We ran r²SCAN on W<sub>2</sub>Co<sub>3</sub>Cu in R-3m and found that its K<sub>0</sub> is 253 GPa.
We ran r²SCAN on TiCo5 in F-43m (remark: doubtful) and found that its K<sub>0</sub> is 178 GPa.
When Pb5Bi2OSe in P4/mmm is calculated with r²SCAN, the K<sub>0</sub> is 50 GPa.
We ran MACE-MPA-0 (machine-learned potential) on ordered Na<sub>0.5</sub>Rb<sub>0.5</sub>LaO<sub>2</sub> in P-6m2 (remark: doubtful: the cell is unstable against strain in DFT) and found that its K<sub>0</sub> is 62 GPa.